Computed values

When an O atom (bonded to 3 Ga; 3.05 Å from the defect) at an O vacancy holding two H (charge +2; as one H on metal and a hydroxyl; the missing O was bonded to 3 Ga; nearest metals Ga at 1.8 Å, Ga at 1.8 Å, Ga at 2.6 Å, Ga at 3.1 Å and Ga at 3.5 Å) in am-Ga₂O₃ is calculated with r²SCAN (remark: such values missed their lab check; a learned potential made the glass), the C_Q(¹⁷O) is 4.26 MHz and the asymmetry ηQ of the quadrupole coupling tensor is 0.61.
We ran r²SCAN on an O atom (bonded to 1 In and 2 Ga at 1.87 to 2.29 Å) in amorphous InGaZnO4 (defect-free, quenched sample 4) (remark: such values missed their lab check; a learned potential made the glass) and found that its C_Q(¹⁷O) is 4.82 MHz and its asymmetry ηQ of the quadrupole coupling tensor is 0.12.
When an O atom (bonded to 3 In at 2.03 to 2.16 Å) in amorphous In-Ga-Zn oxide (In:Ga:Zn = 2:1:1) (defect-free, quenched sample 4) is calculated with r²SCAN (remark: such values missed their lab check; a learned potential made the glass), the C_Q(¹⁷O) is 5.51 MHz and the asymmetry ηQ of the quadrupole coupling tensor is 0.20.
We ran r²SCAN on an O atom (bonded to 1 In and 3 Zn at 1.97 to 2.14 Å) in amorphous multicomponent oxide with In, Ga and Zn cations in a mole ratio of 4:2:3 (defect-free, quenched sample 6) (remark: such values missed their lab check; a learned potential made the glass) and found that its C_Q(¹⁷O) is 2.53 MHz and its asymmetry ηQ of the quadrupole coupling tensor is 0.82.
When an O atom (bonded to 3 In and 1 Ga; 3.65 Å from the defect) at an O vacancy holding one H (charge -1; as H on metal; the missing O was bonded to 4 In; nearest metals Ga at 1.7 Å, In at 1.7 Å, In at 1.8 Å, In at 3.2 Å and Zn at 3.6 Å) in amorphous multicomponent oxide with In, Ga and Zn cations in a mole ratio of 4:1:1 is calculated with r²SCAN (remark: such values missed their lab check; a learned potential made the glass; it may ionize in a larger cell; metals trap two of the electrons, and in HSE06 such forms are almost never as stable as charge +1), the C_Q(¹⁷O) is 2.51 MHz and the asymmetry ηQ of the quadrupole coupling tensor is 0.84.
When an O atom (bonded to 2 In and 2 Zn at 1.95 to 2.22 Å) in amorphous In-Zn mixed oxide with a molar In-to-Zn ratio of 1:1 (defect-free, quenched sample 1) is calculated with r²SCAN (remark: such values missed their lab check; a learned potential made the glass), the C_Q(¹⁷O) is 2.83 MHz and the asymmetry ηQ of the quadrupole coupling tensor is 0.47.
When an O atom (bonded to 2 In, 1 Ga and 1 Zn at 1.87 to 2.24 Å) in amorphous multicomponent oxide with In, Ga and Zn cations in a mole ratio of 1:3:2 (defect-free, quenched sample 2) is calculated with HSE06 on r2SCAN geometries (remark: such values missed their lab check; a learned potential made the glass), the C_Q(¹⁷O) is -2.64 MHz.